DFT results

crystal; symmetry; case; method; remark; result
ZB gallium monoarsenide; -; nitrogen-for-arsenic substitution complexed with an oxygen-for-arsenic substitution (N_{As}–O_{As}), charge +1, Cs symmetry, local vibrational mode: the 2nd highest of 6; DFT (r2SCAN); -; change in harmonic vibrational frequency on ¹⁵N labelling of the ¹⁴N atom of the defect -13.8 cm⁻¹
HfO2; Pca21; Sr on Hf's site next to interstitial H, charge -1, C1 symmetry, local vibrational mode: the highest of 3, mainly a stretch of O-H; DFT (r2SCAN); the structure may be metastable in r2SCAN; "Δω_harm (H→D at the defect) -977.1 cm⁻¹; harmonic isotopic frequency ratio ω_H/ωD (D substituted for the H atom of the defect) 1.375; ¹⁶O → ¹⁸O isotope shift of the harmonic frequency for an O atom 0.97 Å from the defect H atom -11.4 cm⁻¹"
wurtzite gallium mononitride; -; boron-for-gallium substitution complexed with a beryllium-for-gallium substitution (B_{Ga}–Be_{Ga}), charge 0, Cs symmetry, local vibrational mode: the 8th highest of 11, in a phonon gap; DFT (r2SCAN); its lab check passed, but had no case like this; Δω_harm (¹¹B→¹⁰B at defect B) 0.7 cm⁻¹
4H-carborundum; P6₃mc, #186; carbon interstitial complexed with oxygen in an interstitial position (Cᵢ–Oᵢ), 4H polytype, charge -1, Cs symmetry, local vibrational mode: the 3rd highest of 5 found about its light atoms, shared by the defect's C and O; DFT (r2SCAN); may lie within the host's longitudinal optical band; "¹²C→¹³C isotope shift of the harmonic frequency for the defect's C atom -13.8 cm⁻¹; change in harmonic vibrational frequency upon ¹⁸O labeling of the ¹⁶O atom of the defect -20.0 cm⁻¹"
2H-tungsten(IV) sulfide; -; nitrogen-for-sulfur substitution complexed with a nitrogen-for-sulfur substitution (N_{S}–N_{S}), 2H polytype, at the measured lattice, charge 0, Cs symmetry, local vibrational mode: the 3rd highest of 8, shared by the defect's N and N; DFT (r2SCAN); -; ¹⁴N → ¹⁵N isotope shift of the harmonic frequency with both defect N atoms substituted -18.9 cm⁻¹